Simulation summary

GFN1-xTB (tight binding) predicts that GeSi<sub>9</sub> in Cm has a mean atomic volume of 22 Å^3/atom.

MACE-MPA-0+D3(BJ) (machine-learned potential) predicts that GaInSSe in P-6m2 (under an applied pressure of 4 GPa) has a mean atomic volume of 23 Å^3/atom.

GGA-PBEsol predicts that Ge<sub>2</sub>Ni<sub>3</sub>Pt<sub>2</sub>Si<sub>3</sub> in P3m1 (under an applied pressure of 6 GPa) has a mean atomic volume of 14 Å^3/atom.

vdW-DF-cx gives PbS<sub>2</sub>Sn in R-3m a mean atomic volume of 26 Å^3/atom.